First-principles data

Q: What does r2SCAN on HSE06 geometries give for the Ca–In complex (Ca_Ga–In_Ga) in β-gallia (space group C2/m, no. 12) (charge +1, spin 1, on the Ga site with 6 O at a mean 2.00 Å and the Ga site with 6 O at a mean 2.00 Å, about C1 symmetry, nucleus: Ga with 4 O at 1.80 to 1.90 Å, 3.88 Å from the atom with the most spin) (remark: the isotropic part lacks core polarization; in a test radical the isotropic part was over 25% off the all-electron value)?
A: The gallium-69 contact hyperfine constant is -39.2 MHz and the dipolar hyperfine coupling T(⁶⁹Ga) (A∥ = A_iso + 2T) is 0.81 MHz.

Task: estimate the rev-vdW-DF2 result for SiCl2F adsorbed on the Co/Si-terminated CoSi2(110) surface.
Answer: Bader charge on the adsorbate (net) -0.20 e, adsorption-induced work function change at a coverage of one adsorbate per 1.21 nm² 0.41 eV and highest unscaled harmonic adsorbate frequency ω_max 835 cm^-1

Task: estimate the DFT (r2SCAN) result for an O atom (bonded to 3 In and 1 Zn; 2.76 Å from the defect) at interstitial H (charge +1; as a hydroxyl; nearest metals Zn at 2.2 Å, Zn at 2.5 Å, In at 2.6 Å, In at 2.6 Å and In at 2.8 Å) in amorphous In-Zn oxide (In:Zn = 1:2) (remark: not checked against measurements; a learned potential made the glass; without the cell's charged background, about 0.2 eV higher per unit of positive charge; with the core hole its sign may differ).
Answer: ΔE_B(O 1s, initial state) with respect to the pristine-film O average -0.08 eV and initial-state O 1s core-level shift (CLS) from the same atom's binding energy in the pristine structure 0.10 eV

Q: What does HISS give for a regular As-As bond with added NH near the interface of Al2O3 on As-terminated In0.5Ga0.5As(001) (1.2 Å inside the In0.5Ga0.5As from interface 1, where its top As-terminated (001) surface meets Al2O3) (remark: one site in one model; shallow levels aren't counted; a lower structure may be missing; includes a wider rearrangement of the stack)?
A: The stable defect charge at E_F − E_V = 0, with E_V that of In0.5Ga0.5As is 1 e and the stable charge state at the CBM of In0.5Ga0.5As is 0.00 e.

Task: estimate the HSE06 ΔSCF on r2SCAN+rVV10 geometries result for a C atom (bonded to 2 H, C and Al, and to Hf of the surface) of intact adsorbed AlEt3 on amorphous HfO2 bearing 6.7 fluorine atoms per square nanometer (adsorption density 0.84 nm⁻²) (remark: its lab check passed, but had no case like this; one small patch, and a learned potential made the glass; the surface is metastable, as it has a lower form).
Answer: binding energy E_b of the carbon 1s level with respect to the vacuum level of the surface without adsorbates (calibrated to one measured line) 289.26 eV

Task: estimate the RPBE ΔSCF on r2SCAN+rVV10 geometries result for an O atom (bonded to C and Si, and to Mo of the surface; one of 2 alike) of intact adsorbed (3-aminopropyl)triethoxysilane on pristine molybdenum (110) substrate (adsorption density 0.65 nm⁻²) (remark: its lab check passed, but had no case like this).
Answer: O 1s binding energy (referenced to the Fermi level, calibrated to one measured line) 532.98 eV

Task: estimate the PBEsol on HSE06 geometries result for a Na substitutional on Al in aluminium nitride (charge +2, spin 1, about C3v symmetry, nucleus: Al with 4 N at 1.89 Å, 6.08 Å from the atom with the most spin) (remark: the ground state is unsure; may be spin-contaminated).
Answer: ²⁷Al quadrupolar coupling constant 0.84 MHz and site spin magnetisation (Voronoi-cell integration) 0.002 electrons

Task: estimate the HSE06 on r2SCAN geometries result for O on C's site at the Si core of the basal 90° Shockley partial in SiC (space group P63mc) (4H polytype, Burgers vector 1/3⟨1-100⟩, line along ⟨11-20⟩, glide plane (0001), core structure: glide set, with the single-period reconstruction, one defect per 12.3 Å of line) (remark: the same calculation in r2SCAN missed its lab check in Si; the clean core has a lower form, which was corrected for).
Answer: binding energy to the dislocation (positive = attractive) at a Fermi level 0.76 eV above the VBM 0.68 eV and binding energy to the dislocation (positive = attractive) at a Fermi level 2.61 eV above the VBM 2.20 eV

Task: estimate the PBEsol on rescaled r2SCAN geometries result for the bound Cl–vacancy pair, with the vacancy on the Si site, in iridium monosilicide (space group Pnma, no. 62) (remark: not checked against measurements; the small cell strains the interstitial, raising its energy).
Answer: log₁₀(N_vac/N_host) for a trapped Cl fraction of 0.5 at T = 100 °C -60.7, log₁₀(N_vac/N_host) for a trapped Cl fraction of 0.5 at T = 400 °C -33.9 and log₁₀(N_vac/N_host) for a trapped Cl fraction of 0.5 at T = 800 °C -21.4

Task: estimate the DFT (r2SCAN) result for the Ca–Sn complex (Ca_Ga–Sn_Ga) in gallium mononitride (ground-state configuration in each charge state) (remark: not checked against measurements).
Answer: V_rel (q = 0) 17.5 Å^3, rate of change of formation energy with (001) in-plane biaxial tensile strain at charge 0 -386 meV/%, lowest slope of formation energy vs. tensile strain among defect orientations, uniaxial stress along [100], charge 0 -132 meV/% and highest slope of formation energy vs. tensile strain among defect orientations, uniaxial stress along [100], charge 0 -130 meV/%

Task: estimate the optB88-vdW//rev-vdW-DF2 result for the reaction Cu(acac)2(g) + 6 Al(CH3)2Cl(g) → CuAl(s) + 2 Al(acac)(CH3)2(g) + 3 Al(CH3)Cl2(g) + 5 CH3(g) (acac: acetylacetonate) (remark: this method missed its lab check, putting depositions too far uphill).
Answer: electronic contribution to the reaction energy 3.80 eV, ΔG_rxn (200 °C, each gas at 1 bar) 1.84 eV, ΔG_rxn (300 °C, each gas at 1 bar) 1.52 eV and ΔG_rxn (400 °C, each gas at 1 bar) 1.19 eV

Q: What does rev-vdW-DF2 give for H2* + F* → HF* + H* on the mixed aluminum–ruthenium-terminated (110) surface of RuAl (remark: this method missed its lab check; DFT didn't follow the whole path; the saddle is mainly another motion than the bond's breaking)?
A: The E_a relative to separately adsorbed reactants is 1.01 eV.

Task: estimate the r2SCAN+rVV10 with HSE06 band edges result for a Cr substitutional on Ga in GaAlSb2 (space group P-4m2, no. 115) (alloy with ordered site occupancies) (remark: a further charge may be stable; a charge may not be stable; this method missed its lab check).
Answer: lowest value of q among the stable charge states -2 e

Task: estimate the optB88-vdW//rev-vdW-DF2 result for H transfer from adsorbed Hacac to the Rh(100) surface to form adsorbed acetylacetonate (Hacac: acetylacetone (enol), acac: acetylacetonate) (remark: not checked against measurements).
Answer: ΔE_r (each adsorbed species calculated separately) 0.02 eV

Task: estimate the DFT (PBEsol) result for interstitial B at the tetragonal WSi2(110)/N-terminated TiN(111) interface (one solute per 0.71 nm² of interface, lattice-matched at 4:9 surface cells with a 0.2° twist, mismatch strain of 1.2% and 0.4% taken up by TiN) (remark: the same calculation in r2SCAN missed its lab check; an idealized interface, with no sites tried inside the TiN; the fracture surfaces are metastable).
Answer: ΔW_sep per solute atom (Rice-Wang), solute on the TiN fracture surface, negative for embrittlement -2.11 eV

Q: What does DFT (PBEsol) give for Y-alloyed layered hexagonal AlN (buckling fixed at zero) with an overall Y cation fraction of 16.7% and doped and undoped layers alternating along the c axis (Al40Y8N48 supercell, cell shape and volume relaxed to zero stress) (remark: not checked against measurements)?
A: The total energy difference with respect to the wurtzite phase is 214.1 meV per formula unit.